Simulation summary

crystal  system  functional  remark  Ga segregation energy from the middle of the slab, negative values favourable [eV per Ga]
a free-standing (100) film of 6 cation layers cut from polar orthorhombic (Pca21) ZrO2  polar axis c, 1×2 cell, bare, doped with 2 Ga for Zr and 1 O vacancy per 51 Å² cell, dopants in the outermost cation layer  LDA on r2SCAN+rVV10 geometries  the same calculation in r2SCAN+rVV10 missed its lab check; the doped film is only metastable; the doped film is only metastable with the dopants in the middle  -1.192